Computed values

non-crystalline Ga-Zn oxide of metal composition Ga:Zn = 1:2, O atom (neighbours Zn at 1.89 Å (which has 3 O), Zn at 2.00 Å (4 O), Zn at 2.05 Å (5 O), Zn at 2.08 Å (5 O); 2.73 Å from the defect) at an O vacancy (charge +1; the missing O was bonded to 1 Ga and 3 Zn; nearest metals Zn at 1.6 Å, Zn at 1.9 Å, Zn at 2.2 Å, Ga at 3.2 Å and Zn at 3.2 Å); LAK on r²SCAN geometries (remark: a learned potential made the glass; this form is never the stable one in HSE06); integrated s spin density within the atom's PAW sphere 0.007 electrons; p-orbital spin population in the atom's PAW sphere 0.070 electrons
InGaZnO4 with an amorphous structure, Ga atom (neighbours O at 1.83, 1.85 and 1.89 Å; nearest metal Ga at 3.10 Å; 2.04 Å from the defect) with the most spin in its sphere at an O vacancy (charge +1; the missing O was bonded to 1 In and 3 Ga; nearest metals Ga at 2.0 Å, Ga at 2.3 Å, Ga at 2.4 Å, In at 2.5 Å and Ga at 3.7 Å); DFT-r2SCAN (remark: a learned potential made the glass; it may ionize in a larger cell; this form is never the stable one in HSE06); integrated s spin density within the atom's PAW sphere 0.120 electrons; p-orbital spin population in the atom's PAW sphere 0.102 electrons; nd↑ − nd↓ in the atom's PAW sphere 0.003 electrons
amorphous In-Ga-Zn oxide (In:Ga:Zn = 5:1:6), O atom (neighbours Zn at 1.93 Å (which has 4 O), Zn at 1.94 Å (4 O), In at 2.17 Å (5 O), In at 2.44 Å (6 O); 2.37 Å from the defect) at interstitial H (charge 0; as H on metal; nearest metals Zn at 1.8 Å, Zn at 1.8 Å, In at 2.1 Å, Zn at 2.9 Å and In at 3.5 Å); LAK on r²SCAN geometries (remark: a learned potential made the glass; the structure isn't a minimum in HSE06; this form is never the stable one in HSE06); integrated s spin density within the atom's PAW sphere 0.004 electrons; p-orbital spin population in the atom's PAW sphere 0.128 electrons
amorphous multicomponent oxide with In, Ga and Zn cations in a mole ratio of 1:2:1, Ga atom (neighbours O at 1.80, 1.83, 1.87 and 1.96 Å; nearest metal Ga at 2.96 Å; 2.59 Å from the defect) at interstitial H (charge 0; as H on metal; nearest metals Zn at 1.6 Å, Ga at 2.6 Å, Zn at 3.2 Å, Ga at 3.4 Å and In at 3.4 Å); LAK on r²SCAN geometries (remark: a learned potential made the glass; the structure isn't a minimum in HSE06; this form is never the stable one in HSE06); integrated s spin density within the atom's PAW sphere -0.001 electrons; p-orbital spin population in the atom's PAW sphere -0.002 electrons; nd↑ − nd↓ in the atom's PAW sphere 0.000 electrons
non-crystalline In-Zn oxide of metal composition In:Zn = 1:3, O atom (neighbours Zn at 1.90 Å (which has 3 O), Zn at 1.96 Å (4 O), Zn at 1.97 Å (4 O), Zn at 2.19 Å (5 O); 3.84 Å from the defect) at an O vacancy holding one H (charge 0; as H on metal; the missing O was bonded to 2 In and 2 Zn; nearest metals Zn at 2.0 Å, In at 2.1 Å, In at 2.4 Å, Zn at 3.0 Å and Zn at 3.1 Å); LAK on r²SCAN geometries (remark: a learned potential made the glass; this form is never the stable one in HSE06); integrated s spin density within the atom's PAW sphere 0.004 electrons; p-orbital spin population in the atom's PAW sphere 0.065 electrons
amorphous multicomponent oxide with In, Ga and Zn cations in a mole ratio of 1:1:4, O atom (neighbours Zn at 2.01 Å (which has 4 O), Zn at 2.03 Å (4 O), Zn at 2.03 Å (4 O), Zn at 2.04 Å (4 O); 1.97 Å from the defect) at an O vacancy (charge +1; the missing O was bonded to 4 Zn; nearest metals Zn at 1.8 Å, Zn at 1.9 Å, Zn at 2.0 Å, Zn at 3.0 Å and Zn at 3.3 Å); DFT-r2SCAN (remark: a learned potential made the glass; it may ionize in a larger cell; this form is never the stable one in HSE06); integrated s spin density within the atom's PAW sphere 0.006 electrons; p-orbital spin population in the atom's PAW sphere 0.022 electrons
non-crystalline In-Ga oxide of metal composition In:Ga = 1:1, O atom (neighbours In at 2.11 Å (which has 7 O), In at 2.13 Å (5 O), In at 2.17 Å (4 O), In at 2.27 Å (7 O); 2.96 Å from the defect) at an O vacancy (charge +1; the missing O was bonded to 3 In and 1 Ga; nearest metals In at 2.1 Å, In at 2.2 Å, In at 2.5 Å, Ga at 3.2 Å and Ga at 3.2 Å); HSE06 on r²SCAN geometries (remark: a learned potential made the glass; this form is never the stable one in HSE06); integrated s spin density within the atom's PAW sphere 0.009 electrons; p-orbital spin population in the atom's PAW sphere 0.056 electrons
amorphous multicomponent oxide with In, Ga and Zn cations in a mole ratio of 1:3:6, O atom (neighbours Zn at 2.09 Å (which has 4 O), Ga at 2.12 Å (4 O), In at 2.16 Å (5 O), Zn at 2.32 Å (5 O); 2.39 Å from the defect) at an O vacancy (charge +1; the missing O was bonded to 2 Ga and 1 Zn; nearest metals Ga at 1.5 Å, Ga at 1.6 Å, Zn at 3.0 Å, Zn at 3.1 Å and Zn at 3.5 Å); HSE06 on r²SCAN geometries (remark: a learned potential made the glass; this form is never the stable one in HSE06); integrated s spin density within the atom's PAW sphere 0.012 electrons; p-orbital spin population in the atom's PAW sphere 0.080 electrons